We ran HSE06 on C_i× in cubic Au3In [No. 221] (32-atom cell, Au-rich) (remark: doubtful: it includes the strain energy of another functional's geometry) and found that its defect formation enthalpy ΔHf is 4.4 eV.
We ran LDA on a neutral Zn vacancy (site 5 of 6) in Mg3Zn8Ga [Cm] (36-atom cell, from the pure elements) (remark: doubtful: it includes the strain energy of another functional's geometry) and found that its defect formation enthalpy ΔHf is 0.8 eV.
We ran r2SCAN on a neutral Rb vacancy (4-fold site) in Rb3NiO2 [P41212] (24-atom cell, from the pure elements) and found that its defect formation enthalpy ΔHf is 0.5 eV.
We ran PBEsol on v_B× (site 1 of 2) in rhombohedral YbAl3B4O12 [No. 155] (40-atom cell, from the pure elements) and found that its defect formation enthalpy ΔHf is 11.2 eV.
When Cu_i× in rhombohedral TlAsTe2 [No. 160] (28-atom cell, from the pure elements) is calculated with TM (remark: doubtful: it includes the strain energy of another functional's geometry), the defect formation enthalpy ΔHf is 0.6 eV.
We ran SevenNet-0 (machine-learned potential) on I_Cl× (site 2 of 3) in orthorhombic VCl2I [No. 38] (32-atom cell, from the pure elements) (remark: doubtful: it includes the strain energy of another functional's geometry) and found that its defect formation enthalpy ΔHf is 1.2 eV.
We ran PBEsol on a neutral F vacancy in Fr2RbGaF6 [Fm-3m] (30-atom cell, from the pure elements) and found that its defect formation enthalpy ΔHf is 5.6 eV.
When a neutral F vacancy (site 1 of 3) in AgRhF5 [C2/c] (28-atom cell, from the pure elements) is calculated with BLYP (remark: doubtful: it includes the strain energy of another functional's geometry), the defect formation enthalpy ΔHf is 2.9 eV.
We ran BEEF-vdW on v_Ta× (14-fold site) in orthorhombic Ta3Ru4Cu [No. 47] (32-atom cell, from the pure elements) (remark: doubtful: it includes the strain energy of another functional's geometry) and found that its defect formation enthalpy ΔHf is 2.5 eV.
We ran r²SCAN+D3(BJ) on v_Au× in cubic AgAuSn [No. 216] (24-atom cell, from the pure elements) (remark: doubtful: it includes the strain energy of another functional's geometry) and found that its defect formation enthalpy ΔHf is 1.1 eV.
We ran r2SCAN on v_In× (next to 5 In and 6 Pd) in monoclinic PdIn [No. 12] (30-atom cell, In-rich) and found that its defect formation enthalpy ΔHf is 2.0 eV.
When v_Hf× (next to 2 S, 2 Se and 2 Te) in monoclinic ordered HfS0.25Se1.5Te0.25 [No. 8] (36-atom cell, from the pure elements) is calculated with r²SCAN+D3(BJ)-ATM (remark: doubtful: it includes the strain energy of another functional's geometry), the defect formation enthalpy ΔHf is 6.6 eV.
When v_Hf× in a sheet of HfZrNbS6 (36-atom cell, from the pure elements) is calculated with r2SCAN, the defect formation enthalpy ΔHf is 4.8 eV.
We ran HSE06 on v_Al× in orthorhombic ordered In1.5Al0.5NP [No. 38] (32-atom cell, from the pure elements) (remark: doubtful: it includes the strain energy of another functional's geometry) and found that its defect formation enthalpy ΔHf is 4.2 eV.
We ran r2SCAN on Ba_i× in hexagonal Ba2Ga3Si [No. 187] (24-atom cell, from the pure elements) and found that its defect formation enthalpy ΔHf is 2.7 eV.
We ran r2SCAN on a neutral Si vacancy in BaSi2 [P4332] (24-atom cell, Si-rich) and found that its defect formation enthalpy ΔHf is 1.0 eV.
When v_Se× (site 1 of 3) in orthorhombic Zn3Se2Te [No. 21] (24-atom cell, from the pure elements) is calculated with r2SCAN, the defect formation enthalpy ΔHf is 3.8 eV.
We ran LDA on v_Ca× in monoclinic CaMgRh2Ge2 [No. 12] (24-atom cell, from the pure elements) (remark: doubtful: it includes the strain energy of another functional's geometry) and found that its defect formation enthalpy ΔHf is 3.8 eV.
We ran PBEsol on v_Zr× in rhombohedral ZrTi3CrC5 [No. 160] (40-atom cell, from the pure elements) and found that its defect formation enthalpy ΔHf is 7.0 eV.
We ran r²SCAN+rVV10 on a neutral Bi vacancy in MgCo2BiO6 [R3] (40-atom cell, from the pure elements) and found that its defect formation enthalpy ΔHf is 4.7 eV.
We ran PBEsol on v_Sc× (site 2 of 2) in rhombohedral ordered ScHf0.75Zr0.25N2 [No. 166] (32-atom cell, from the pure elements) and found that its defect formation enthalpy ΔHf is 4.4 eV.
When v_As× (site 4 of 5) in monoclinic Ga5Al2As5Sb2 [No. 8] (42-atom cell, from the pure elements) is calculated with r2SCAN (remark: doubtful), the defect formation enthalpy ΔHf is 3.5 eV.
We ran HSE06 on v_Ag× in monoclinic La2AgSi [No. 11] (32-atom cell, from the pure elements) (remark: doubtful: it includes the strain energy of another functional's geometry) and found that its defect formation enthalpy ΔHf is 0.8 eV.
We ran rev-vdW-DF2 on Al_Rh× in orthorhombic Hf2TiRh2NiAl3 [No. 38] (27-atom cell, from the pure elements) (remark: doubtful: it includes the strain energy of another functional's geometry) and found that its defect formation enthalpy ΔHf is 1.3 eV.